Simulation summary

Compound; Case; Theory; Remark; Result
otherwise adsorbate-free Si0.5Ge0.5(001) 2×1 surface, epitaxially strained to Si (−2.0%); "reaction Ge2H5* → GeH2* + GeH3* (decomposition of an adsorbed fragment; the group's GeH3 moves to a surface Si atom that is three or more bonds from its site, and its Ge atom bonds to a surface Ge atom that is two bonds from its site) at the two atoms of one dimer (Si-Ge2H5 and Si-H), A = 2.36 nm² per surface cell"; r2SCAN+rVV10; "not checked against measurements; a bare dimer is flat rather than buckled in some state; one random arrangement of the alloy; the surface rearranged as it relaxed"; reaction energy (to the product, at the best site found) -0.68 eV
amorphous SiOₓ with x = 1.75 (modelled as Si40O70); reaction Si-O + HBr → Si-Br + H-O of one molecule with one Si-O bond, at one 1.62 Å bond picked as typical, with the attacked Si bonded to 4 O, and the leaving O to 2 Si at an angle of 127° to the bond; PBE0-D3(BJ) on r2SCAN+rVV10 geometries; "the same calculation in r2SCAN+rVV10 missed its lab check on reaction energies; the glass is a bond-switching model; the attacked bond doesn't fully break"; reaction energy (from the free gas and the empty glass, negative if favourable) 1.33 eV
elementary step CH3OH* + F* ⟶ CH3O* + HF* on F-precovered Ru(0001) at 11.8 F per nm²; in-plane cell area 1.02 nm²; optB88-vdW//rev-vdW-DF2; "not checked against measurements; an adsorbed state may be short-lived"; reaction energy (each species adsorbed separately) -0.20 eV
conversion of adsorbed TiF4 and adsorbed SiCl3 into adsorbed TiF3 and adsorbed SiCl3F on Si/Ti-terminated Ti5Si3(0001); -; optB88-vdW//rev-vdW-DF2; "this method puts whole depositions too far uphill; the program warned about an electronic state"; reaction energy (each species adsorbed separately) 0.52 eV
Si-rich a-SiN:H with 13 at.% H (Si52N56H16 model); reaction Si-N + HBr → Si-Br + H-N of one molecule with one Si-N bond, mean of representative bonds, n = 3; r2SCAN on r2SCAN+rVV10 geometries; "the same calculation in r2SCAN+rVV10 missed its lab check on reaction energies; the glass is a bond-switching model; many such bonds gave no path; at some sites the attacked bond doesn't fully break"; reaction energy (from the free gas and the empty glass, negative if favourable) 0.55 eV
SiH2I2* dissociation to SiH2I* + I* on the (111) face of Si-terminated CoSi2 carrying 6.3 CH2CHCH2 per nm²; in-plane cell area 1.12 nm²; RPBE//rev-vdW-DF2; "not checked against measurements; the surface itself rearranges; the layer rearranges into a higher form than its reference, and a lower one may exist; the search may have missed a lower arrangement of the layer"; reaction energy (each species adsorbed separately) 2.52 eV
otherwise clean AlSb(110); "reaction C(CH3)3* → H* + CH2C(CH3)2(g) (β-hydride elimination; the group's β H atom goes to a surface Sb atom that is bonded to its site) at two bonded surface atoms (Al-C(CH3)3 and bare Sb), 1.61 nm² cell"; r2SCAN+rVV10; not checked against measurements; "reaction energy (to the separated products) 1.65 eV; reaction energy (to the adsorbed products, before desorption) 1.30 eV; desorption energy of the gaseous product 0.36 eV"
the reaction Si3H8* + Cl* → SiH3SiH2SiH2* + HCl* on Ni-terminated δ-Ni2Si(100) (axes b < a < c) precovered with 5.7 Cl per nm²; 1.05 nm² cell; optB88-vdW//rev-vdW-DF2; "not checked against measurements; an adsorbed state may be short-lived; it may split as it lands; an adsorbate has partly split"; reaction energy (each species adsorbed separately) -0.04 eV
the reaction CHC* → CH* + C* on Rh(100); -; RPBE//rev-vdW-DF2; not checked against measurements; reaction energy (each species adsorbed separately) -0.74 eV
CH3OH(ads) → CH3O(ads) + H(ads) on Mo(321) at a N(CH3)2 precoverage of 3.6 nm⁻²; in-plane cell area 1.11 nm²; RPBE//rev-vdW-DF2; not checked against measurements; reaction energy (each species adsorbed separately) -1.65 eV
Al(Me-amd)(CH3)* → Al(Me-amd)* + CH3* on the Al/Ru-terminated RuAl(110) surface; Me-amd: N,N'-dimethylacetamidinate; r2SCAN+rVV10//rev-vdW-DF2; "this method puts whole depositions too far uphill; the slab's lower magnetic state isn't used"; reaction energy (each species adsorbed separately) -0.07 eV
Cl-covered W(110) (0.9 Cl atoms per nm² on the terrace); etch step *WCl2 + *Cl → WCl3(g) (the W is an adatom, and takes Cl from the terrace), surface area of 1.13 nm² per cell; RPBE//r2SCAN+rVV10; not checked against measurements; reaction energy (to the adsorbed products, before desorption) 0.63 eV